At the DFT-r2SCAN level, an ultrathin sheet of ordered SnS<sub>0.5</sub>Se<sub>0.5</sub> shows an E<sub>vac</sub> − E<sub>CBM</sub> of 3.14 eV.

According to DFT-PBE, an antifluorite K<sub>2</sub>S(111) slab (slab thickness = 8.5 Å) has a VBM depth below vacuum of 3.07 eV.

At the DFT-PBEsol level, the (11-20) surface of CdHg2Te3 (space group P3m1) (4.6 Å film) shows an E<sub>vac</sub> − E<sub>CBM</sub> of 3.63 eV.

According to DFT-PBE, the neutral point defect Vac<sub>In</sub> in ordered In<sub>0.25</sub>Ga<sub>0.75</sub>N (space group P6<sub>3</sub>mc, hexagonal) (32-atom host supercell, chemical potentials taken from the elemental phases) has a ΔE<sub>f</sub> of 5.32 eV.

At the DFT-PBE level, the neutral point defect Vac<sub>Ti</sub> in Al6 Ti1 W1 (space group P4/mmm, tetragonal) (simulation box of 32 atoms) shows an electronic DOS in a window of about ±0.4 eV centered on the Fermi energy of 0.402 states/eV per atom.

At the SCAN level, Al2 Sc1 Si2 Ta1 (space group C2, monoclinic) shows an electronic DOS in a window of about ±0.4 eV centered on the Fermi energy of 0.619 states/eV per atom.

At the B3LYP level, the neutral point defect P<sub>i</sub> in Ga1 In2 P3 (space group P3m1, trigonal) (simulation box of 24 atoms) (remark: doubtful) shows a net magnetic moment of the simulation cell (spin only) of 0.500 μ_B and a maximum atom-resolved spin moment of 0.090 μ_B.

According to SevenNet-l3i5 (machine-learned potential), the point defect Zn<sub>In</sub> in In1 N3 Sc2 (space group P-3m1, trigonal) (sublattice concentration 1/6) has a substitution energy E<sub>sub</sub> of 0.24 eV.

At the DFT-HSE06 level, Al2 In1 O6 Sc1 (space group R3, rhombohedral) shows a theoretical energy gap of 5.16 eV.

According to DFT-HSE06, the point defect Se<sub>Cl</sub> (site 1 of 2) in ordered NaCl<sub>0.75</sub>Br<sub>0.25</sub> (space group Immm, orthorhombic) (16.7% Se-doped, under -0.75% (100) epitaxial strain) has a theoretical largest eigenvalue gap in the neighborhood of the Fermi level of 2.986 eV, a theoretical E<sub>LUMO</sub> − E<sub>HOMO</sub> of 1.307 eV, a net magnetic moment of the simulation cell (spin only) of 1 μ_B and a maximum atom-resolved spin moment of 0.510 μ_B.

At the DFT-PBEsol level, an As1 P1 Ta1(100) slab (space group C2/m, monoclinic) (slab thickness = 4.0 Å) shows a WF of 5.19 eV.

At the optB88-vdW level, S substituting for I in KO4I (space group I41/a) (1 in 4) shows a net magnetic moment of the simulation cell (spin only) of 1 μ_B and a maximum atom-resolved spin moment of 0.241 μ_B.